Simulation summary

bare monoclinic HfO2(001), ordered monolayer of the carboxylic acid C8H8O2 (R-COOH → RCOO* + H*, R = benzyl, H* on a surface anion), 3.79 molecules per nm², 2 per cell; rev-vdW-DF2 (remark: includes a rearrangement of the surface); ⟨N_bonds⟩ (molecule–surface) 3 per molecule; average adsorbate–substrate bond length d(O–Hf) 2.34 Å